DFT results

| compound | symmetry | case | method | theoretical energy band gap [eV] |
|---|---|---|---|---|
| MgY2GeO6 | R-3 | - | BLYP | 5.1 |
| Cd2Pb2SeTe3 | P3m1 | in the Cd2Hg2SeTe3 lattice | HSE06 | 1.3 |
| WMnMoAl | F-43m | - | LDA | 0.0 |
| Ta3Pt2 | Fmmm | - | HSE06 | 0.0 |
| Cd3GeN | Pm-3m | - | LDA | 0.0 |
| La4Si3GeO14 | Pm | in the Y4Si3GeO14 lattice | HSE06 | 6.4 |
| SrZrPd2 | P4/mmm | -1.5% biaxial strain in the (001) plane, other dimensions held | rMS-RPBEl | 0.0 |
| BiSb3S4Se2 | Cm | - | DD-RSH-CAM | 0.7 |